{"compound": "Pb5Sn3Te8", "space_group": "Cmmm", "system": "V_Te^{0} (site 1 of 5), 32-atom host supercell, chemical potentials taken from the elemental phases", "method": "r2SCAN+SOC", "remark": "doubtful: it includes the strain energy of another functional's geometry", "E_form [eV]": 1.79}
{"compound": "Pd2Au4In3", "space_group": "C2/c", "system": "(001) surface, 7.6 Å film", "method": "GGA-PBEsol", "electronic density of states near the Fermi level (within about 0.2 eV) [states/eV per atom]": 0.351}
{"compound": "AcHO (10-10) surface", "space_group": "R-3m", "system": "t_film = 7.2 Å", "method": "HISS", "remark": "doubtful: it includes the strain energy of another functional's geometry", "surface energy σ [J/m^2]": 1.09}
{"compound": "LaCo2SiP", "space_group": "I4mm", "system": "B substituting for P, 1 in 5", "method": "PBEsol+DMFT", "largest local d moment surviving at long times in the paramagnet [μ_B]": 0.243, "maximum short-time (τ = 0) d-shell moment [μ_B]": 1.399}
{"compound": "As2CuNiSr2", "space_group": "P-6m2", "system": "Cu_As^{0} (next to 3 Ni), 24-atom host supercell", "method": "BEEF-vdW", "remark": "doubtful", "electronic density of states near the Fermi level (within about 0.4 eV) [states/eV per atom]": 0.440}
{"compound": "Ge2ScY (110) surface", "space_group": "Pmc21", "system": "t_film = 9.4 Å", "method": "optB86b-vdW", "electronic density of states near the Fermi level (within about 0.2 eV) [states/eV per atom]": 0.488}
{"compound": "CoHfMnNb (110) surface", "space_group": "F-43m", "system": "t_film = 8.7 Å", "method": "GGA-PBEsol", "work function [eV]": 4.35}
{"compound": "nickel disilicide", "space_group": "Fm-3m", "method": "PBEsol+DMFT", "largest local d moment surviving at long times in the paramagnet [μ_B]": 0.039, "maximum short-time (τ = 0) d-shell moment [μ_B]": 0.975}
{"compound": "NbPtS4Se2Ta", "space_group": "Cm", "method": "DFT-LDA", "calculated bandgap energy [eV]": 0.00}
{"compound": "BiCs2Li", "space_group": "Cmcm", "system": "V_Li^{0}, 32-atom host supercell", "method": "r²SCAN", "mean radial shift ⟨Δr⟩ of the defect's first neighbours (negative if inward) [Å]": 0.126, "maximum host-atom displacement [Å]": 0.129}
{"compound": "Cu6PdRh", "space_group": "P4/mmm", "system": "V_Pd^{0}, 32-atom host supercell, chemical potentials taken from the elemental phases", "method": "r²SCAN", "E_form [eV]": 1.79}
{"compound": "MgSrZn", "space_group": "P4/nmm", "method": "GGA-PBEsol", "lowest zone-center optical phonon frequency (negative if imaginary) [cm-1]": 80.03}
{"compound": "AgPS4", "space_group": "P-1", "system": "V_Ag^{0} (site 2 of 2), 36-atom host supercell", "method": "rev-vdW-DF2", "cell spin magnetic moment [μ_B]": 1.002, "maximum local spin moment [μ_B]": 0.228}
{"compound": "Au4MnY", "system": "film, in (110) orientation,, ~8 Å thick, outermost Au replaced by Ag", "method": "AM05", "electronic density of states near the Fermi level (within about 0.2 eV) [states/eV per atom]": 0.563, "maximum local spin moment [μ_B]": 4.104}
{"compound": "c-boron monoarsenide", "system": "Mn_B, 1 out of 27", "method": "r²SCAN", "unit-cell edge length a [Å]": 4.820, "mean dopant–neighbour distance over the 4 closest atoms [Å]": 2.297, "volumetric strain based on volume per atom [%]": 2.264}
{"compound": "CaI4Li2 (110) surface", "space_group": "C2/m", "system": "t_film = 13.0 Å", "method": "HSE", "VBM depth below vacuum [eV]": 7.17}
{"compound": "Fe2Rh6B", "space_group": "Fm-3m", "method": "GGA-PBEsol", "lowest zone-center optical phonon frequency (negative if imaginary) [cm-1]": 84.54}
{"compound": "CaNi4O8", "space_group": "R-3m", "method": "DFT-LDA", "electronic density of states near the Fermi level (within about 0.4 eV) [states/eV per atom]": 0.596, "spin polarization P close to the Fermi level [%]": 29.49, "maximum local spin moment [μ_B]": 1.123}
{"compound": "MoNb2Se8W", "space_group": "P3m1", "system": "V_Se^{0} (site 4 of 8), 36-atom host supercell", "method": "r2SCAN+rVV10", "mean radial shift ⟨Δr⟩ of the defect's first neighbours (negative if inward) [Å]": -0.040, "maximum host-atom displacement [Å]": 0.043}
{"compound": "BaPdTe", "space_group": "P63/mmc", "system": "Sr_Ba, 1 out of 8", "method": "DFT-LDA", "remark": "doubtful: it includes the strain energy of another functional's geometry", "energy of substitution [eV]": 0.20}
{"compound": "HfPtSc", "space_group": "Pnma", "method": "r²SCAN", "unit-cell edge length a [Å]": 6.645, "unit cell dimension b [Å]": 4.606, "unit-cell parameter c [Å]": 8.020}
{"compound": "GaGeNaO4", "space_group": "I-4", "system": "Sn_Ga, 1 out of 5", "method": "HSE", "calculated largest energy gap near the Fermi level [eV]": 3.574, "calculated energy gap between occupied and unoccupied states [eV]": 0.555, "cell spin magnetic moment [μ_B]": 1, "maximum local spin moment [μ_B]": 0.143}
{"compound": "Ca2Pd3Sb (10-10) surface", "space_group": "P63/mmc", "system": "t_film = 9.7 Å", "method": "HSE", "work function [eV]": 2.79}
{"compound": "Ag5Cu", "system": "film, in (010) orientation,, ~8 Å slab cut parallel to {11-20} of the hexagonal parent structure, with Cd occupying the outermost Ag sites", "method": "r²SCAN", "electronic density of states near the Fermi level (within about 0.2 eV) [states/eV per atom]": 0.311}